Computed values

According to rVV10, SnZrBr6 in No. 12 has a K_0 of 21 GPa. At the PET-OMAD-S (machine-learned potential) level, Hf2Ir in No. 227 shows a K_0 of 154 GPa. According to rVV10, W2Mo3S9Se in Cm has a K_0 of 57 GPa. At the PET-OMat-S (machine-learned potential) level, Zr4RuAlC2 in P-6m2 shows a K_0 of 135 GPa. At the SevenNet-l3i5 (machine-learned potential) level, La6As2S in C2/m (remark: doubtful: it relaxed to a cell whose proportions differ from the given one's by over 8%) shows a K_0 of 43 GPa. At the DFT-PBEsol level, ScGaO3 in No. 15 shows a K_0 of 161 GPa. According to PET-MAD-S 1.6 (machine-learned potential), La2Y3ScTe6 in C2/m has a K_0 of 60 GPa. At the DFT-PBEsol level, MgZnHg2STe3 in No. 6 shows a K_0 of 44 GPa. According to PET-OMat-S (machine-learned potential), LaNi4Si2 in I4/mcm has a K_0 of 144 GPa. At the DFT-PBEsol level, La2AuSb4 in No. 115 shows a K_0 of 68 GPa. At the PET-OMat-S (machine-learned potential) level, Nb3GeC in No. 63 shows a K_0 of 195 GPa. At the SevenNet-0 (machine-learned potential) level, V2PdAu5 in No. 139 shows a K_0 of 123 GPa.